Simulation summary

A surface Cu atom (bonded to 9 Cu, and to 2 C of the adsorbate; 0.1 Å above the adsorbate-free surface's top heavy atom; one of 2 alike) beside intact adsorbed C2H2 on clean Cu(111) surface (at a coverage of 1.14/nm²) was studied in PBEsol ΔSCF on r²SCAN+rVV10 geometries, where its binding energy of the Cu 2p3/2 photoemission line (zero at the Fermi level, calibrated using one measured line) equals 932.88 eV and its XPS chemical shift of Cu 2p3/2 from the substrate component equals 0.07 eV.
CH3OH* on Mo(110) at an acac precoverage of 2.3 nm⁻² (1.75 nm² cell, acac: acetylacetonate) was studied in rev-vdW-DF2 (remark: this method missed its lab check on clean surfaces; the layer has a lower arrangement that the search missed), where its adsorption energy E_ads (negative = bound) equals -0.86 eV.
Ruddlesden-Popper Sr5Ti4O13 with Ti-site Sn substitution (x = 2/2 per formula unit) (lowest arrangement found, stress-free, space group Cc, the ideal Ruddlesden-Popper cell's axes a ≤ b) was studied in PBEsol (remark: not checked against measurements; functionals disagree on whether it's polar; includes local shifts around the defects), where its mean polar displacement Δ_Ti along a equals 0.022 angstrom, its b component of the average Ti polar displacement equals 0.022 angstrom and its mean polar off-centring of titanium along the c axis equals 0.008 angstrom.
An O atom (bonded to 3 Ga and 1 Zn; 2.43 Å from the defect) at an O vacancy (charge +2; the missing O was bonded to 3 Ga; nearest metals Ga at 2.6 Å, Ga at 2.7 Å, Ga at 2.8 Å, Ga at 3.0 Å and Ga at 3.4 Å) in amorphous Ga-Zn-O with Ga:Zn = 5:1 was studied in LAK on r²SCAN geometries (remark: such values missed their lab check; a learned potential made the glass; the sign means little, as η is near 1), where its ¹⁷O quadrupole coupling C_Q (eQV_zz/h) equals 4.58 MHz.
sulfur substituting for silicon at the (211) twin boundary in C11b MoSi2 (substitutional at the most compressed Si site, one solute per 0.85 nm²) was studied in r²SCAN (remark: not checked against measurements), where its segregation energy from substitutional solution in the MoSi2 bulk (negative when the solute is bound) equals -0.61 eV.
The recoil ejection of H2S from the surface of zinc-blende ZnS(110), with one H2S for each top Zn, a third of them split into SH and H (kick along the outward normal to the group H2S as a whole, which has 1 S-Zn bond to the surface and whose S lies 0.76 Å below the highest atom, 1.22 nm² cell at 0 K) was studied in HSE06 on r²SCAN geometries (remark: not checked against measurements), where its unrelaxed removal energy of neutral H2S (all atoms fixed) equals 0.75 eV.
Within r²SCAN, a Ga vacancy with 2 extra H atoms near the Al2O3/GaN(0001) interface (depth 3.4 Å in the GaN, Ga-polar (0001) face against Al2O3, interface 1) (remark: one site in one model; not checked against measurements) is found to have a binding energy (positive if bound) relative to 2 separate atoms of interstitial H 5.1 Å into the GaN (Fermi level at the CBM of GaN) of 7.01 eV.
Within r²SCAN, an O atom (bonded to 2 Ga and 1 Zn; 3.80 Å from the defect) at interstitial H (charge -1; as H on metal; nearest metals In at 1.8 Å, In at 1.9 Å, In at 2.7 Å, In at 3.0 Å and Zn at 3.2 Å) in amorphous mixed oxide of indium, gallium and zinc in the atomic proportions 3:2:1 (remark: not checked against measurements; a learned potential made the glass; usually not the lowest form at this charge; without the cell's charged background, about 0.2 eV higher per unit of positive charge; with the core hole its sign may differ) is found to have an initial-state ΔBE(O 1s) vs. the O mean in the defect-free film of 0.31 eV and an initial-state O 1s core-level shift (CLS) from the same atom's binding energy in the pristine structure of -0.15 eV.
the reaction Co(CO)3* → Co(CO)2* + CO* on Si-terminated CoSi2(111) was studied in harmonic transition-state theory on optB88-vdW//rev-vdW-DF2 (remark: the same calculation in rev-vdW-DF2 missed its lab check on barriers; the barrier may be far too high, as the top wasn't joined to the reactant; no saddle, as the path falls straight to the products), where its log10(k1/s⁻¹), forward step, T = 200 °C equals 6.1, its log10(k1/s⁻¹), forward step, T = 300 °C equals 7.2, its log10(k1/s⁻¹), forward step, T = 400 °C equals 8.0 and its log10 of the backward rate constant in site⁻¹ s⁻¹ at 300 °C and unit coverages equals 0.4.
Within HISS, a defect pair of substitutional calcium on the hafnium site and a vacant oxygen site (Ca_Hf–Va_O) in monoclinic HfO2 (O sublattice position coordinated by 3 Hf atoms, mean separation 2.08 Å, total spin magnetization 1 μB (charge state -1), 0 μB (charge state -2), metastable state of the -2 defect) (remark: such barriers missed their lab check, and real ones can be far lower) is found to have a height of the crossing point above the initial-state minimum in the configuration coordinate diagram, electron capture at q = -1 of 0.00 eV and a Marcus barrier for conduction-band electron capture by the -1 charge state of 0.00 eV.
Within r²SCAN+rVV10 with HSE06 band edges, substitutional tin on the cadmium site (Sn_Cd) in zinc-blende CdTe (remark: spin-orbit coupling matters here, and is left out) is found to have a (+2/+1) defect level above the top of the valence band of 0.57 eV, a (+2/+1) defect level below the bottom of the conduction band of 1.00 eV, a (+1/0) defect level above the top of the valence band of 0.98 eV and a (+1/0) defect level below the bottom of the conduction band of 0.59 eV. In experiments on CdTe (F-43m), the defect level above the valence band is 0.8 eV (for Sn, deep donor, Sn2+/3+ level) and the defect level below the conduction band is 0.85 eV (for Sn, deep donor, Cd site).
A defect pair of substitutional fluorine on the oxygen site and substitutional fluorine on the oxygen site (F_O–F_O) in α-quartz GeO2 (#152) (charge +1, spin 1/2, about C1 symmetry, nucleus: O with 2 Ge at 1.73 to 1.74 Å, 1.73 Å from the atom with the most spin) was studied in PBEsol on HSE06 geometries (remark: this charge is never the stable one), where its a_iso(¹⁷O) equals -136 MHz, its ¹⁷O dipolar hyperfine coupling T (A∥ = a_iso + 2T) equals -10.1 MHz, its electric quadrupole interaction constant eQV_zz/h of O-17 equals -8.83 MHz and its spin-up minus spin-down electron count in the atom's Voronoi cell equals 0.070 electrons.
Within PBE0-D3(BJ), the gas-phase reaction TaCpCl4 → TaCl4 + Cp (remark: not checked against measurements) is found to have an entropy of reaction at 298 K and 1 bar of 208 J/(mol K).
an interstitial Y atom in sp²-bonded a-BN (total charge +1, EF halfway between the band edges, sample mean over cells with the metal at each cell's lowest-energy site) was studied in r²SCAN+rVV10 on r²SCAN geometries (remark: not checked against measurements; the glass is a bond-switching model; the glass settled further in some cells), where its solution energy with bulk yttrium as the reference state equals -2.25 eV and its solution energy referenced to the isolated Y atom equals -6.59 eV.
Ca on Al's site next to Hf on Al's site in alpha-Al2O3 (R-3c) (in its lowest form at each charge) was studied in HSE06 (remark: not checked against measurements), where its relaxation volume for q = +1, EF at the VBM equals 22.9 Å3 and its defect relaxation volume in charge state +1 at EF = E_CBM equals 31.1 Å3.
the reaction Mo(NH)F* + H* → Mo(NH)* + HF* on Mo/N-terminated β-Mo2N(001) was studied in harmonic transition-state theory on optB88-vdW//rev-vdW-DF2 (remark: the same calculation in rev-vdW-DF2 missed its lab check on barriers), where its log10 of the forward rate constant in s⁻¹ at 200 °C, per site at unit coverages equals -15.3, its log10 of the forward rate constant in s⁻¹ at 300 °C, per site at unit coverages equals -10.2 and its log10 of the forward rate constant in s⁻¹ at 400 °C, per site at unit coverages equals -6.6.
Within G0W0@ωB97X-D3(BJ)//ωB97X-D3(BJ), gaseous Ti(CH2tBu)Cl3 (name: trichloro(neopentyl)titanium) (remark: not checked against measurements) is found to have a BE of occupied level 7 (levels counted from the highest, degeneracies grouped) of 13.1 eV, a BE of occupied level 8 (levels counted from the highest, degeneracies grouped) of 13.4 eV, a BE of occupied level 9 (levels counted from the highest, degeneracies grouped) of 13.4 eV, a BE of occupied level 10 (levels counted from the highest, degeneracies grouped) of 14.2 eV, a BE of occupied level 11 (levels counted from the highest, degeneracies grouped) of 14.6 eV and a BE of occupied level 12 (levels counted from the highest, degeneracies grouped) of 15.4 eV.
Within HSE06, a defect pair of substitutional germanium on the aluminum site and substitutional titanium on the aluminum site (Ge_Al–Ti_Al) in wurtzite AlN (#186) (charge -1, spin 1/2, about Cs symmetry, nucleus: Al with 4 N at 1.86 to 1.90 Å, 3.32 Å from the atom with the most spin, mean of 2 alike) (remark: the isotropic part lacks core polarization) is found to have a smallest-magnitude principal value of the ²⁷Al hyperfine tensor of 13.5 MHz, an intermediate-magnitude principal value of the ²⁷Al hyperfine tensor of 14.0 MHz and a principal ²⁷Al hyperfine coupling of largest magnitude of 17.4 MHz.
The reaction Si-Si + HCl → Si-Cl + H-Si of one molecule with one Si-Si bond in SiN:H (Si-rich, amorphous, H content 13 at.%, model Si52N56H16) (at one 2.43 Å bond picked for a low transition state, with the attacked Si bonded to 1 H, 2 N and 1 Si, and the leaving Si to 3 N and 1 Si at angles of 91°, 98° and 145° to the bond, with the molecule beside it, before it reacts) was studied in r²SCAN+rVV10 (remark: the glass is a bond-switching model), where its internuclear distance r(Si–Si), attacked atom to leaving atom equals 2.43 angstrom, its distance between the attacked Si and the Cl of the molecule equals 3.75 angstrom, its separation between the incoming molecule's Cl and the transferred H equals 1.33 angstrom and its distance between the leaving Si and the transferred H equals 4.84 angstrom.
A surface Ir atom (bonded to H and 9 Ir, and to Si of the adsorbate; 1.1 Å below the adsorbate-free surface's top heavy atom) beside reacted SiH2(NMe2)2 (split into C4H12N2Si (on Ir and O), H (on O) and H (on Ir)) on Ir(111), with a quarter layer of O in fcc hollows (2×2) (coverage 0.98 per nm²) was studied in RPBE ΔSCF on r²SCAN+rVV10 geometries (remark: its lab check passed, but had no case like this; other products may be lower), where its binding energy of the Ir 4f7/2 photoemission line (zero at the Fermi level, calibrated using one measured line) equals 60.45 eV and its XPS chemical shift of Ir 4f7/2 from the substrate component equals -0.36 eV.
Within r²SCAN, P trapped at a vacancy of Si in TiSi2 (Cmcm) (the lowest of the inequivalent Si sites) (remark: not checked against measurements; the lowest interstitial has a host atom off its site, which may take a high barrier to reach; in the undisturbed crystal it would dissolve less, bind to vacancies more strongly and perhaps move faster) is found to have a base-10 logarithm of the number of vacancies per host atom needed to bind half of the phosphorus atoms at 100 °C of -70.5, a base-10 logarithm of the number of vacancies per host atom needed to bind half of the phosphorus atoms at 400 °C of -39.0 and a base-10 logarithm of the number of vacancies per host atom needed to bind half of the phosphorus atoms at 800 °C of -24.4.
The reaction Zr* + F* + Hacnac(g) → Zr(acnac)* + HF(g) (acnac = 4-iminopent-2-en-2-olate) at the added Zr atom (originally bonded to 6 F) on β-phase ZrF4(100) with a single added ZrF4 unit (surface unit cell of 1.54 nm²) was studied in r²SCAN+rVV10 (remark: not checked against measurements), where its energy of reaction for ligand uptake equals -0.76 eV.
the dissociation of adsorbed Al(C2H5)F2 into adsorbed AlF2 and C2H5 on the Al-terminated Ni2Al3(10-11) surface was studied in RPBE//rev-vdW-DF2, where its energy barrier for the surface reaction from the adsorbed initial state equals 0.69 eV and its transition-state energy relative to the gas-phase reactant equals -1.05 eV.
Within rev-vdW-DF2, Al(C2H5)2(acac) adsorbed on Al-terminated NiAl(100) (acac: acetylacetonate) is found to have a vibrational zero-point energy change accompanying adsorption of -0.04 eV, a net charge of the adsorbed species by Bader analysis of -1.92 e, a work function shift on adsorption at 1 adsorbate per 1.49 nm² of -0.49 eV and a top harmonic vibrational frequency of the adsorbed species of 3044 1/cm.
an α-In2Se3-type monolayer of AlGaSe2Te (Se-Al-Te-Ga-Se from the bottom) (relaxed from a polar start, fourfold metal below and sixfold above) was studied in HSE06 on r²SCAN+rVV10 geometries (remark: not checked against measurements; the polar form is unstable; another form is lower than the polar one), where its calculated Eg equals 0.48 eV.
gaseous SiMe2(nPr) (name: dimethyl(propyl)silicon) was studied in binary-encounter-Bethe (BEB) theory on Hartree-Fock orbitals with an ωB97M-V threshold (remark: this method missed its lab check), where its σ_max (total electron-impact ionization) equals 17.6 Å².
a V_Ge center in the near-interface region of SiO2-on-Si0.75Ge0.25(110) with Si0.75Ge0.25 strained in plane to Si (depth 6.8 Å into Si0.75Ge0.25 measured from interface 1, site with 1 Ge and 3 Si bonding partners, Fermi energy at the Si0.75Ge0.25 VBM, μ_Ge referenced to Ge) was studied in HISS (remark: one site in one model; the defect moves or rebonds away from this site; not checked against measurements), where its formation energy, charge state -3 equals 7.39 eV.
Within r²SCAN ΔSCF, a Zn atom (neighbours O at 1.94, 2.03, 2.08, 2.11 and 2.16 Å; nearest metal Zn at 2.68 Å; 2.79 Å from the defect) at interstitial H (charge +1; as a hydroxyl; nearest metals Zn at 2.2 Å, In at 2.5 Å, In at 2.7 Å, Zn at 2.8 Å and Zn at 2.9 Å) in amorphous In-Zn oxide (In:Zn = 1:2) (remark: not checked against measurements; a learned potential made the glass; without the cell's charged background, about 0.2 eV higher per unit of positive charge) is found to have a Zn 2p core-level shift (CLS) from the mean Zn binding energy in the pristine film of -0.02 eV.
Within HSE06//r²SCAN+rVV10, the GaN(0001) surface with 3/4 ML OH and 1/4 ML H2O atop Ga, after substitution of Br for 8.6 OH per nm² (surface unit cell of 1.05 nm²) (remark: a rebuilt layer, which a real surface needn't reach; the polar slab has an unscreened field; the starting surface has a lower form) is found to have a highest occupied state of the slab's upper half relative to the vacuum level of -7.24 eV and an E_CBM − E_vac for the slab's top half of -3.76 eV.
A Zn atom (bonded to 3 O; to 4 O without the defect; 3.94 Å from the defect) at an O vacancy (charge +2; the missing O was bonded to 3 Zn; nearest metals Zn at 2.1 Å, Zn at 2.7 Å, Zn at 2.7 Å, Ga at 3.2 Å and Zn at 3.3 Å) in amorphous Ga-Zn-O with Ga:Zn = 1:2 was studied in r²SCAN (remark: such values missed their lab check; a learned potential made the glass; includes a lasting rearrangement of the glass), where its QCC C_Q for Zn-67 equals 47.9 MHz and its quadrupolar asymmetry equals 0.60.
Within r²SCAN + Landauer transport, Mn impurity at the hcp Ru (11-24)[1-100] symmetric tilt GB (dopant on Ru site, 1.55 dopant atoms/nm²) (remark: this method missed its lab check on pure metals' clean boundaries; what a magnetic solute adds depends strongly on the functional; may not be converged) is found to have a spin-up areal resistance of 1.39 fΩ m² and a RA_↓ of 1.43 fΩ m².
TiCl(ad) → Ti(ad) + Cl(ad) on the Al-terminated Al3Ti(110) slab pre-dosed with 10.7 C per nm² (1.4 nm² surface supercell) was studied in harmonic transition-state theory on r²SCAN+rVV10//rev-vdW-DF2 (remark: the same calculation in rev-vdW-DF2 missed its lab check on clean surfaces' barriers; the surface itself rearranges; an adsorbed state may be short-lived; the layer has a lower arrangement that the search missed; may include a further rebuilding of the surface), where its log10(k1/s⁻¹), forward step, T = 200 °C equals 9.4, its log10(k1/s⁻¹), forward step, T = 300 °C equals 10.0 and its log10(k1/s⁻¹), forward step, T = 400 °C equals 10.3.